First-principles data

LuHfF7 (space group P42mc) (element: F, temperature: 800, vacancies: 0) was studied in PET-MAD, by classical dynamics, where its F diffusion activation energy E_a (defect-free crystal, universal MLIP MD) equals 0.25 eV.